At the DFT-PBEsol level, monoclinic Co₃Si₄ in C2/m shows a formation energy of -0.45 eV/atom.

At the PET-OMat-S (machine-learned potential) level, monoclinic Hf₂Ta₃ in C2/m shows a formation energy of 0.11 eV/atom.

According to r²SCAN+SOC, AgGa4Al3 in C2/m (remark: doubtful: it includes the strain energy of another functional's geometry) has a formation energy of 0.10 eV/atom.

At the RPA@r²SCAN level, N-phase sodium niobate shows a formation energy of -2.67 eV/atom. When NaNbO3 (Pbcm) is measured, the formation enthalpy is -1315.9 kJ/mol (298 K).